DFT results

Q: What does DFT-r2SCAN give for Na₃Sc(BO₃)₂ (P-1)?
A: The ΔHf is -2.67 eV per atom.

Task: estimate the DFT-HSE06 result for Hf₃GeO₈ (Pca2₁).
Answer: magnetic moment 0.00 μB per atom

Q: What does r2SCAN+rVV10 give for Mn₂ReCl₇ (C2)?
A: The crystal density is 4.14 g/cm^3, the energy above the lowest-energy combination of other phases is 149 meV per atom and the cohesive energy Ec is 3.63 eV per atom.

Task: estimate the PBEsol+DMFT at 1200 K with a fixed double counting, paramagnetic result for CsCl-type FeCo (double counting: fixed, kelvin: 1200).
Answer: paramagnetic DMFT band gap 0.0 eV, maximum persistent local magnetic moment along one axis in the paramagnetic state (DMFT) 2.2 Bohr magnetons and largest unscreened (instantaneous) local moment along one axis within DMFT 2.56 Bohr magnetons
As measured, FeCo (phase not stated) has a band gap of 0 eV (metallic, no gap).